Simulation summary

Formula & Space group & Method & Result \\
\hline
Bi2PbPo4 & No. 166 & r2SCAN+rVV10 & electron density of states mass 0.072 m_e; effective density of conduction states at 300 K 4.8e+17 per cm³; distance to the next conduction band 0.62 eV; hole mass 0.13 m_e; hole density of states mass 0.15 m_e; effective density of valence states at 300 K 1.4e+18 per cm³ \\
K2GeI2Cl2 & No. 139 & r2SCAN+rVV10 & electron density of states mass 0.77 m_e; effective density of conduction states at 300 K 1.7e+19 per cm³; distance to the next conduction band 0.00 eV; hole mass 0.23 m_e; hole density of states mass 0.79 m_e; effective density of valence states at 300 K 1.8e+19 per cm³ \\
cubic Sr2NiWO6 & Fm-3m & r2SCAN+U & electron density of states mass 6.1 m_e; effective density of conduction states at 300 K 3.8e+20 per cm³; distance to the next conduction band of its spin 0.08 eV; hole mass 2.3 m_e; hole density of states mass 7.1 m_e; effective density of valence states at 300 K 4.7e+20 per cm³ \\
C16H14NPS2 & No. 7 & r2SCAN+rVV10 & electron density of states mass 11 m_e; effective density of conduction states at 300 K 9.3e+20 per cm³; distance to the next conduction band 0.00 eV; hole mass 25 m_e; hole density of states mass 12 m_e; effective density of valence states at 300 K 1.1e+21 per cm³ \\
Zn5Rb2As4 & No. 63 & r2SCAN & electron density of states mass 0.25 m_e; effective density of conduction states at 300 K 3.1e+18 per cm³; distance to the next conduction band 0.47 eV; hole mass 0.49 m_e; hole density of states mass 1.3 m_e; effective density of valence states at 300 K 3.9e+19 per cm³ \\
Li4CdGe2S7 & Cc & r2SCAN & electron density of states mass 0.67 m_e; effective density of conduction states at 300 K 1.4e+19 per cm³; distance to the next conduction band 0.11 eV; hole mass 1.8 m_e; hole density of states mass 2.3 m_e; effective density of valence states at 300 K 8.5e+19 per cm³ \\
ZnV3O13P3 & No. 11 & r2SCAN+U & electron density of states mass 14 m_e; effective density of conduction states at 300 K 1.4e+21 per cm³; distance to the next conduction band of its spin 0.00 eV; distance to the conduction bottom of the other spin 0.37 eV; hole mass 5.9 m_e; hole density of states mass 5.1 m_e \\
Pd2P2O7 & C2/c & r2SCAN & electron density of states mass 2.3 m_e; effective density of conduction states at 300 K 8.6e+19 per cm³; distance to the next conduction band 0.11 eV; hole mass 13 m_e; hole density of states mass 16 m_e; effective density of valence states at 300 K 1.6e+21 per cm³ \\
HfMgLi2S4 & No. 119 & r2SCAN & electron density of states mass 0.80 m_e; effective density of conduction states at 300 K 1.8e+19 per cm³; distance to the next conduction band 0.99 eV; hole mass 0.89 m_e; hole density of states mass 2.2 m_e; effective density of valence states at 300 K 8.1e+19 per cm³ \\
Cr2CoBaO8 & No. 12 & r2SCAN+U & electron density of states mass 1.2 m_e; effective density of conduction states at 300 K 3.5e+19 per cm³; distance to the next conduction band of its spin 0.38 eV; distance to the conduction bottom of the other spin 0.33 eV; hole mass 3.0 m_e; hole density of states mass 2.1 m_e \\
ScRbSe2 & No. 194 & r2SCAN+rVV10 & electron density of states mass 1.8 m_e; effective density of conduction states at 300 K 6e+19 per cm³; distance to the next conduction band 0.14 eV; hole mass 0.70 m_e; hole density of states mass 2.5 m_e; effective density of valence states at 300 K 1e+20 per cm³ \\
CH10BN3 & No. 141 & r2SCAN+rVV10 & electron density of states mass 6.9 m_e; effective density of conduction states at 300 K 4.5e+20 per cm³; distance to the next conduction band 0.07 eV; hole mass 4.4 m_e; hole density of states mass 11 m_e; effective density of valence states at 300 K 9.4e+20 per cm³ \\